1. Ge3Si2 (R3m): HSEsol calculated Eg (direct) 1.392 eV
2. InGaSe2 (I222), +2.4% biaxial strain in the (001) plane: DFT (r2SCAN) maximum first-shell bond length around gallium 3.464 Å, relative change in the (001) interplanar spacing -1.764 %
3. GaAl2N3 (P3m1): DFT (PBEsol) average high-frequency dielectric constant 5.058
4. Ge3Si5C4 (Pm), -1.2% biaxial strain in the (100) plane: DFT (r2SCAN) (remark: doubtful) elastic strain energy 2.831 meV per atom
5. Chevrel-phase NaMo6Se8, +2.4% biaxial strain in the (0001) plane: GFN1-xTB (tight binding) density of electronic states g(E) within roughly 0.4 eV on either side of the Fermi level 1.014 states/eV per atom, elastic strain energy 8.040 meV per atom, average of the two in-plane principal stresses (tension taken as positive) 2.156 GPa
6. zinc-blende GaSb, +1.6% biaxial strain in the (110) plane: revPBE volume 31 Å^3/atom
7. Mg5ZnSe6 (magnesium zinc selenide) (P4/mmm): PBE+U+D3(BJ) bulk modulus 69 GPa
8. In2GaAlAs4 (indium gallium aluminum arsenide) (Pm), -1% biaxial strain in the (001) plane: DFT (PBE) volume 26 Å^3/atom
9. VW intermetallic (Cmmm), -4.5% biaxial strain in the (001) plane, other dimensions held: DFT (PBE) density of electronic states g(E) within roughly 0.2 eV on either side of the Fermi level 0.776 states/eV per atom, average band velocity magnitude at EF 5.666 10⁵ m/s, elastic strain energy 120.2 meV per atom, average of the two in-plane principal stresses (tension taken as positive) -31.36 GPa
10. NiCu intermetallic (Pm-3m): WC total magnetic moment per atom 0.1 μB per atom
11. SnSiGe2 (I-42d): DFT (PBE) calculated Eg (direct) 0.538 eV
12. Fe2CoPt3Ni2 intermetallic (Pmm2): DFT (PBEsol) (remark: doubtful) density of electronic states g(E) within roughly 0.2 eV on either side of the Fermi level 0.744 states/eV per atom, DOS spin polarization near EF -52.00 %
13. 21R-SiC (R3m), +1.5% uniaxial strain along [0001]: PET-MAD-S 1.6+D3(BJ) (machine-learned potential) elastic strain energy 3.437 meV per atom, uniaxial stress (tension positive) 7.229 GPa
14. pyrochlore Cd2Re2O7: HSE03 calculated electronic band gap 0.0 eV; vs experiment: band gap 0 eV (pyrochlore, a metal, no gap)
15. W6Mn11B5 (tungsten manganese boride) (C2/m): DFT (PBE) volume 11 Å^3/atom
16. Na4SiO4 (P-1), -2% uniaxial strain along [010]: PET-OMat-S (machine-learned potential) elastic strain energy 1.487 meV per atom, uniaxial stress (tension positive) -1.789 GPa